Calculated properties

When YHfZr7Al3 [Cmmm] (partner: MgO(001)) is calculated with r²SCAN, the adhesion energy per unit area on MgO(001) from r2SCAN DFT is 1.75 J/m².

When Ta₃W [Immm] (partner: MgO(001), face: (1 1 0)) is calculated with r²SCAN, the adhesion energy per unit area on MgO(001) from r2SCAN DFT is 1.42 J/m² and the W_adh/(2γ_film) on MgO(001) calculated with r²SCAN is 0.22.

When BiSc₃ [Pm-3m] (partner: MgO(001)) is calculated with r²SCAN, the adhesion energy per unit area on MgO(001) from r2SCAN DFT is 0.84 J/m².

When B₈C₄Mo₄ScTi₃V₄ [Amm2] (partner: MgO(001)) is calculated with r²SCAN, the adhesion energy per unit area on MgO(001) from r2SCAN DFT is 2.11 J/m².

We ran r²SCAN on Bi₂CuSc₄ [P-4m2] (partner: MgO(001)) and found that its adhesion energy per unit area on MgO(001) from r2SCAN DFT is 0.65 J/m².

When AlIr₄Li₂Ta [P4/mmm] (partner: MgO(001)) is calculated with r²SCAN, the adhesion energy per unit area on MgO(001) from r2SCAN DFT is 1.97 J/m² and the W_adh/(2γ_film) on MgO(001) calculated with r²SCAN is 0.41.

We ran r²SCAN on CoTa₂ [I4/mcm] (partner: MgO(001)) and found that its adhesion energy per unit area on MgO(001) from r2SCAN DFT is 1.46 J/m² and its W_adh/(2γ_film) on MgO(001) calculated with r²SCAN is 0.24.

We ran r²SCAN on Hf2Ti2C3N [R3m] (partner: MgO(001)) and found that its adhesion energy per unit area on MgO(001) from r2SCAN DFT is 1.97 J/m².

We ran r²SCAN on Bi₁₃LaSc₂₆ [P4mm] and found that its adhesion energy per unit area on MgO(001) from r2SCAN DFT is 0.54 J/m².

We ran r²SCAN on LaRuSi [P4/nmm] (partner: MgO(001)) and found that its adhesion energy per unit area on MgO(001) from r2SCAN DFT is 0.28 J/m², its W_adh/(2γ_film) on MgO(001) calculated with r²SCAN is 0.33 and its interfacial energy γ with the (001) surface of MgO calculated using the r2SCAN functional is 1.24 J/m².